Calculated properties

1. O vacancy close to the interface of polar 4H-SiC surfaces with nitrided SiO2, 0.9 Å into the amorphous SiO2 from interface 1, the Si face, (0001), of 4H-SiC against nitrided SiO2: HISS (remark: one site in one model; the same calculation in HSE06 missed its lab check) transition level above valence band of 4H-SiC (+2/0) 0.57 eV
2. reactant complex of the gas-phase reaction Hf(CH3)2Cp2 + Si(OH)(OSiH3)3 → Hf(OSi(OSiH3)3)(CH3)Cp2 + CH4, singlet; second reactant: a molecular model of a lone silanol; surface modeled: silica: ωB97M-V//ωB97X-D3(BJ) (remark: not checked against measurements) enthalpy at 298 K relative to the separated reactants -30.8 kJ/mol